Calculated properties

* tetragonal Cd₃Hg₂SeTe₄ (I4̄m2): CAM-B3LYP calculated bandgap 2.86 eV
* rhombohedral Ga₂O₃ (R3̄), at 6 GPa: B1WC calculated bandgap 4.62 eV; vs observed: Ga2O3 (β) at ambient pressure: band gap = 4.6 eV (bulk sample, REELS)